Simulation summary

near-interface V_O, a-Al2O3 on bixbyite In2O3(001), 0.1 Å into the bixbyite In2O3 from interface 2, at a site bonded to 1 Al + 2 In by HISS (remark: one site in one model; shallow levels aren't counted) => equilibrium charge state (EF at the VBM of bixbyite-phase In2O3) 2 e, stable charge state with the Fermi level at the conduction band minimum of bixbyite In2O3 0.00 e